DFT results

[r²SCAN] β-BaZrP₂O₈: volumetric mass density = 3.823 g/cm³, mean distance to the closest neighbouring atom = 1.691 Å, a-axis lattice constant = 5.281 Å, c lattice constant = 7.525 Å, mean bond length between the Zr site and its 6 nearest neighbours = 2.066 Å
[WC] Ba₂InO₃F (space group P4/nmm, no. 129), -2% biaxial strain in the (001) plane: volume per atom = 16.8 A^3/atom